r2SCAN+U+rVV10 run on vivianite (Fe₃(PO₄)₂·8H₂O) finished: electron density-of-states effective mass = 14 m_e, conduction-band effective DOS at 300 K = 1.3e+21 cm⁻³, gap to the next-higher conduction band in the same spin channel = 0.03 eV, exchange splitting between the conduction band minima of the two spin channels = 0.01 eV, hole density-of-states effective mass = 32 m_e, effective DOS Nv (T = 300 K) = 4.5e+21 cm⁻³
r2SCAN+rVV10 run on RbPbIBr₂ in #127 finished: electron density-of-states effective mass = 0.50 m_e, conduction-band effective DOS at 300 K = 8.7e+18 cm⁻³, energy of the next conduction band above the lowest one = 0.47 eV, hole mass = 0.26 m_e, hole density-of-states effective mass = 0.26 m_e, effective DOS Nv (T = 300 K) = 3.4e+18 cm⁻³
r²SCAN run on Ra3ZnNb2O9 in P-3m1 finished: electron density-of-states effective mass = 1.4 m_e, conduction-band effective DOS at 300 K = 3.9e+19 cm⁻³, energy of the next conduction band above the lowest one = 0.13 eV, hole mass = 2.0 m_e, hole density-of-states effective mass = 5.0 m_e, effective DOS Nv (T = 300 K) = 2.8e+20 cm⁻³
r²SCAN run on α-caesium perrhenate in #141 finished: electron density-of-states effective mass = 3.6 m_e, conduction-band effective DOS at 300 K = 1.7e+20 cm⁻³, energy of the next conduction band above the lowest one = 0.00 eV, hole mass = 6.0 m_e, hole density-of-states effective mass = 8.1 m_e, effective DOS Nv (T = 300 K) = 5.8e+20 cm⁻³
r²SCAN run on MgGaF₅ in #19 finished: electron density-of-states effective mass = 0.58 m_e, conduction-band effective DOS at 300 K = 1.1e+19 cm⁻³, energy of the next conduction band above the lowest one = 0.72 eV, hole mass = 21 m_e, hole density-of-states effective mass = 19 m_e, effective DOS Nv (T = 300 K) = 2.1e+21 cm⁻³
r2SCAN+rVV10 run on Tl3Re2OBr10 in I4/mmm finished: electron density-of-states effective mass = 3.0 m_e, conduction-band effective DOS at 300 K = 1.3e+20 cm⁻³, gap to the next-higher conduction band in the same spin channel = 0.66 eV, hole mass = 2.6 m_e, hole density-of-states effective mass = 3.4 m_e, effective DOS Nv (T = 300 K) = 1.6e+20 cm⁻³
r2SCAN+rVV10 run on C₁₄H₁₄CuN₂O₆ in #2 finished: electron density-of-states effective mass = 4.6 m_e, conduction-band effective DOS at 300 K = 2.5e+20 cm⁻³, gap to the next-higher conduction band in the same spin channel = 0.03 eV, exchange splitting between the conduction band minima of the two spin channels = 0.94 eV, hole mass = 4.1 m_e, hole density-of-states effective mass = 4.8 m_e
r2SCAN+U run on Tl₃WF₆ in #12 finished: electron density-of-states effective mass = 0.96 m_e, conduction-band effective DOS at 300 K = 2.4e+19 cm⁻³, gap to the next-higher conduction band in the same spin channel = 1.00 eV, exchange splitting between the conduction band minima of the two spin channels = 0.08 eV, hole mass = 5.2 m_e, hole density-of-states effective mass = 3.4 m_e
r2SCAN+rVV10 run on C₂₁H₂₄O₈S₂ in #1 finished: electron density-of-states effective mass = 5.4 m_e, conduction-band effective DOS at 300 K = 3.2e+20 cm⁻³, energy of the next conduction band above the lowest one = 0.43 eV, hole mass = 10 m_e, hole density-of-states effective mass = 7.9 m_e, effective DOS Nv (T = 300 K) = 5.6e+20 cm⁻³
r²SCAN run on RbBa2BiO5 in Immm finished: electron density-of-states effective mass = 0.91 m_e, conduction-band effective DOS at 300 K = 2.2e+19 cm⁻³, energy of the next conduction band above the lowest one = 2.63 eV, hole mass = 3.8 m_e, hole density-of-states effective mass = 6.0 m_e, effective DOS Nv (T = 300 K) = 3.7e+20 cm⁻³
r²SCAN run on Ac4CuO7 in C2/m finished: electron density-of-states effective mass = 3.7 m_e, conduction-band effective DOS at 300 K = 1.8e+20 cm⁻³, gap to the next-higher conduction band in the same spin channel = 2.19 eV, hole mass = 0.67 m_e, hole density-of-states effective mass = 2.4 m_e, effective DOS Nv (T = 300 K) = 9.3e+19 cm⁻³
r²SCAN run on CuInF5 in C2/c finished: electron density-of-states effective mass = 9.6 m_e, conduction-band effective DOS at 300 K = 7.5e+20 cm⁻³, gap to the next-higher conduction band in the same spin channel = 0.00 eV, hole mass = 5.2 m_e, hole density-of-states effective mass = 13 m_e, effective DOS Nv (T = 300 K) = 1.2e+21 cm⁻³
r2SCAN+rVV10 run on C₁₀H₁₂CoN₂O₆S in #15 finished: electron density-of-states effective mass = 19 m_e, conduction-band effective DOS at 300 K = 2.1e+21 cm⁻³, gap to the next-higher conduction band in the same spin channel = 0.00 eV, hole density-of-states effective mass = 26 m_e, effective DOS Nv (T = 300 K) = 3.2e+21 cm⁻³, ΔE to next VB (same spin) = 0.01 eV
r²SCAN run on K2Li2ZrS4 in C2/m finished: electron density-of-states effective mass = 1.7 m_e, conduction-band effective DOS at 300 K = 5.4e+19 cm⁻³, energy of the next conduction band above the lowest one = 1.25 eV, hole mass = 0.97 m_e, hole density-of-states effective mass = 2.3 m_e, effective DOS Nv (T = 300 K) = 8.7e+19 cm⁻³
r2SCAN+rVV10 run on NaCl-type calcium monoselenide finished: electron density-of-states effective mass = 1.0 m_e, conduction-band effective DOS at 300 K = 2.6e+19 cm⁻³, energy of the next conduction band above the lowest one = 3.02 eV, hole mass = 0.75 m_e, hole density-of-states effective mass = 1.4 m_e, effective DOS Nv (T = 300 K) = 4.4e+19 cm⁻³
r2SCAN+U run on strontium cobalt tungstate (Sr₂CoWO₆) in #12 finished: electron density-of-states effective mass = 3.1 m_e, conduction-band effective DOS at 300 K = 1.4e+20 cm⁻³, gap to the next-higher conduction band in the same spin channel = 0.47 eV, hole mass = 4.9 m_e, hole density-of-states effective mass = 8.2 m_e, effective DOS Nv (T = 300 K) = 5.8e+20 cm⁻³